crystal & space group & case & method & remark & result \\
\hline
a-InGaZnO (In:Ga:Zn = 1:4:1) & - & metal with a share of the trapped electrons at interstitial H (charge -1; with two electrons trapped on metals) & r²SCAN & such values missed their lab check, which had only other elements; a learned potential made the glass; some sites may ionize in a larger cell; most sites include a lasting rearrangement of the glass; most sites are probably less stable than at charge +1 & site-averaged magnitude of C_Q for ¹¹⁵In (9 sites with In in that position) 327 MHz; minimum magnitude of the ¹¹⁵In quadrupolar coupling constant C_Q over 9 In sites 171 MHz; ¹¹⁵In nuclear quadrupole coupling constant C_Q (absolute value, maximum over 9 indium sites) 496 MHz; 1σ dispersion in the magnitude of C_Q (e²qQ/h) for ¹¹⁵In over 9 indium sites 97 MHz \\
HfO$_2$ (polar orthorhombic, No. 29) doped with Sc and Ta on 6.25% and 6.25% of the cation sites respectively & - & stress-free, one quasi-random Hf28Sc2Ta2O64 cell, uniform polarization reversal with oxygen crossing the cation planes, through Pbcm & GGA-PBEsol & not checked against measurements & barrier height for polarization switching 162.5 meV per formula unit; end-point energy difference of the switching path (final minus initial) at fixed dopant arrangement 0.6 meV per formula unit; ½ΔP on switching, c-axis component 67.9 μC cm⁻² \\
HfO2 & Pca21 & N on O's site, charge +2, spin 1/2, on the O site with 3 Hf at a mean 2.10 Å, about C1 symmetry, nucleus: O with 4 Hf at 2.13 to 2.28 Å, 2.49 Å from the atom with the most spin & PBEsol on HSE06 geometries & the electron may be partly the host's own & isotropic part of the ¹⁷O hyperfine tensor -5.17 MHz; ¹⁷O axial hyperfine parameter b with A∥ = a + 2b -3.14 MHz; C$_Q$(¹⁷O) -1.40 MHz; net unpaired spin inside the atomic Voronoi polyhedron 0.018 electrons \\
oxidative addition reaction Co(CO)$_3$ + SiH$_2$Cl$_2$ → Co(SiH$_2$Cl)Cl(CO)$_3$ in the gas phase & - & - & ωB97M-V//ωB97X-D3(BJ) & - & Eckart tunnelling factor κ at 100 °C for the highest TS 1; Eckart tunnelling factor κ at 200 °C for the highest TS 1; Eckart tunnelling factor κ at 300 °C for the highest TS 1; Eckart tunnelling factor κ at 400 °C for the highest TS 1 \\